First-principles data

| compound | space group | case | method | remark | result |
|---|---|---|---|---|---|
| monoclinic HfO2 | P21/c | Al on Hf's site next to interstitial Li, in its lowest form at each charge | HSE | not checked against measurements | charge-state +1 relaxation volume, Fermi level pinned to the valence band edge -1.2 Å3; trace of the relaxation volume tensor for q = +1, E_F at the CBM -1.1 Å3 |
| gas-phase reaction AuMe(N2) → AuMe + N2 | - | - | a collision-limit estimate on ωB97M-V//PBE0-D3(BJ) | not checked against measurements | log10 of the upper limit to the high-pressure-limit rate constant (s⁻¹) at 200 °C 11.0; log10 of the upper limit to the high-pressure-limit rate constant (s⁻¹) at 300 °C 12.0; log10 of the upper limit to the high-pressure-limit rate constant (s⁻¹) at 400 °C 12.7 |
| W2C | P-31m | Ti in solid solution, element-rich limits at μ_i = μ_i(pure element) or where a vacancy formation energy reaches zero, other compounds neglected | r²SCAN | this method missed its lab check | W-rich equilibrium activation enthalpy of diffusion via V_W, with its most stable site as the zero of energy 4.44 eV; equilibrium E_a for W-vacancy-assisted diffusion from the ground-state site, C-rich 4.40 eV |
| AlRu | Pm-3m | free-standing (110) slab, 1.9 nm thick,, 9 atomic planes, ordered array of 7.9 F adatoms per nm² on the upper surface | r²SCAN | - | adsorption height of F relative to the highest film atom 1.28 Å; d_min(F_ads–Al) 1.97 Å |